According to r²SCAN, an O atom (bonded to 1 In, 1 Ga and 2 Zn; 2.91 Å from the defect) at an O vacancy holding two H (charge 0; as two H on metals; the missing O was bonded to 2 In and 1 Zn; nearest metals In at 2.1 Å, In at 2.5 Å, Zn at 2.5 Å, Zn at 2.6 Å and Zn at 3.7 Å) in low-density amorphous structure of InGaZnO4 at 4.75 grams per cubic centimetre (remark: not checked against measurements; a learned potential made the glass; with the core hole its sign may differ) has an O 1s XPS binding energy shift (initial-state approximation) referenced to the mean of all O sites in the defect-free film of 0.47 eV and a defect-induced initial-state shift in the O 1s binding energy of the same atom of 0.06 eV.